Sr2Pt3AuGa4 (P-4m2), +1% biaxial strain in the (001) plane; LAK; density of states N(E) averaged over approximately E$_{F}$ ± 0.2 eV: 0.454 states/eV per atom
Cu2InSn (Pmmn), started as P21/m; DFT (r2SCAN); density of states N(E) averaged over approximately E$_{F}$ ± 0.2 eV: 0.326 states/eV per atom; ΔE relative to Pmmn: 0.00 meV atom⁻¹
Pd1 S2 Ti1 (#187); OFR2; density of states N(E) averaged over approximately E$_{F}$ ± 0.2 eV: 0.829 states/eV per atom; Fermi-surface average of v$_{F}$: 2.485 10⁵ m/s
In2 S2 Te1 (#160), uniaxial strain ε = -1.5% along [0001]; HSE06+D3(BJ); density of states N(E) averaged over approximately E$_{F}$ ± 0.2 eV: 0.163 states/eV per atom
K2Ag2CuPdS4 (Cm); optB88-vdW (remark: doubtful: the cell's symmetry or starting geometry may have kept it from a lower structure); density of states N(E) averaged over approximately E$_{F}$ ± 0.2 eV: 0.282 states/eV per atom
Cr1 Ni1 W1 (#74), (010) biaxial strain, ε = +2%; MS2; density of states N(E) averaged over approximately E$_{F}$ ± 0.2 eV: 1.101 states/eV per atom
Ru2NiAl3 (P4/mmm), +1.6% uniaxial strain along [001], other dimensions held; MS-B86bl; density of states N(E) averaged over approximately E$_{F}$ ± 0.2 eV: 0.539 states/eV per atom; strain energy per atom: 2.903 meV atom⁻¹; uniaxial tensile stress (negative in compression): 5.023 GPa
Ag1 Ca1 Te2 (#123); WC; density of states N(E) averaged over approximately E$_{F}$ ± 0.2 eV: 0.484 states/eV per atom; Fermi-surface average of v$_{F}$: 5.260 10⁵ m/s; elastic modulus C$_{11}$: 83.61 GPa; elastic modulus C$_{12}$: 63.41 GPa; elastic modulus C$_{13}$: 18.38 GPa; elastic modulus C$_{33}$: 120.8 GPa